Computed values

When an H atom (neighbours Ga at 1.64 Å (which has 3 O), Ga at 1.90 Å (3 O); nearest O at 2.71 and 2.73 Å) at an O vacancy holding two H (charge +2; as one H on metal and a hydroxyl; the missing O was bonded to 2 Ga and 1 Zn; nearest metals Ga at 1.7 Å, Ga at 1.9 Å, In at 4.0 Å, Ga at 4.0 Å and Zn at 4.2 Å) in low-density amorphous InGaZnO$_{4}$ (5.24 g/cm³) is calculated with LAK on r2SCAN geometries (remark: such values missed their lab check, which had only other elements; a learned potential made the glass), the NQCC C_Q for ²H is 0.081 MHz and the EFG tensor asymmetry is 0.15.